First-principles data

We ran hybrid DFT (HSE06) on a neutral vacant In site (4-fold site) in MgCdIn₄O₈ (space group C2/m, monoclinic) (28-atom cell) (remark: doubtful) and found that its calculated width of the largest electronic gap close to E_F is 0.997 eV.
When a neutral vacant Ga site (site 4 of 7) in Ga₇PAs₆ (space group Cm, monoclinic) (42-atom cell) is calculated with hybrid DFT (HSE06), the calculated width of the largest electronic gap close to E_F is 1.276 eV and the calculated ε(lowest unoccupied) − ε(highest occupied) is 0.000 eV.